According to rev-vdW-DF2, the band of the umbrella of CH3 bonded to O (one mode per cell) at the reacting site after the step O-H* + SiMe3(OMe) → O-SiMe2(OMe)* + CH4 on amorphous SiO2 surface model (OH coverage = 4.1 nm⁻²) (1.5 nm² per periodic cell) (remark: such values missed their lab check in r2SCAN+rVV10; one small patch, and a learned potential made the glass; the product may have lower forms) has a wave number (harmonic) of 1430 cm⁻¹.